Simulation summary

r2SCAN+rVV10 predicts that ScMnNi4 [F-43m] has an E_f of -0.39 eV atom⁻¹.